First-principles data

* alpha-quartz silicon dioxide, defect pair of magnesium substituting for silicon and an oxygen monovacancy, net spin 0 μB at charge 0 and 1 μB at charge -1, in a metastable form at charge -1: DFT (r2SCAN) (remark: one vibration describes it poorly; from an extrapolated curve; such values missed their lab check) S_HR in charge state -1, from the geometry of charge state 0 170